First-principles data

| Formula | System | Method | Remark | Stable charge with the Fermi level at the VBM of amorphous InGaZnO4 [e] | Stable charge with the Fermi level at the CBM of amorphous InGaZnO4 [e] |
|---|---|---|---|---|---|
| Mg on Ga's site near the interface of amorphous SiO2 on amorphous InGaZnO4 (model 2) | 3.9 Å into the amorphous InGaZnO4 from interface 1 | DFT-HSE06 | one site in one model; shallow levels aren't counted | 1 | -1 |
| missing O atom with H added, near the boundary of amorphous Al₂O₃ on amorphous InGaZnO₄ | distance from interface 1 into the amorphous Al₂O₃: 0.6 Å | TASK | one site in one model; shallow levels aren't counted; the passivant doesn't stay bonded at the defect; its depth differs with its charge | 3 | 1 |